Calculated properties

hybrid DFT (HSE06) gives MgInPS (Pmn21) a magnetization M of 0.00 μ_B/atom. r2SCAN+rVV10 gives CdI2-type SiS2 a magnetization M of 0.00 μ_B/atom. DFT (r2SCAN) predicts that cubic RuZn3 (#221) has a magnetization M of 0.00 μ_B/atom. r2SCAN+rVV10 predicts that Cs2Se3 (Cmc21) has a magnetization M of 0.00 μ_B/atom. r2SCAN+D3 gives Be(OH)2 (P212121) a magnetization M of 0.00 μ_B/atom. DFT (r2SCAN) gives orthorhombic LuCoSi (#62) a magnetization M of 0.00 μ_B/atom. DFT (r2SCAN) predicts that orthorhombic ZrCuSi (#62) has a magnetization M of 0.00 μ_B/atom. DFT (r2SCAN) gives A15 Ta3Sb a magnetization M of 0.00 μ_B/atom.